Calculated properties

Task: estimate the r²SCAN result for an O atom (bonded to 1 In, 2 Ga and 1 Zn; 3.96 Å from the defect) at interstitial H (charge -1; as H on metal; nearest metals Ga at 1.8 Å, Zn at 1.8 Å, Zn at 2.0 Å, Ga at 2.7 Å and In at 3.5 Å) in amorphous InGaZnO4 (cooled at 270 K/ps) (remark: not checked against measurements; a learned potential made the glass; usually not the lowest form at this charge; without the cell's charged background, about 0.2 eV higher per unit of positive charge; with the core hole its sign may differ).
Answer: initial-state O 1s core-level shift (CLS) from the mean O binding energy in the defect-free film 0.12 eV and initial-state O 1s core-level shift (CLS) from the same atom's binding energy in the pristine structure -0.24 eV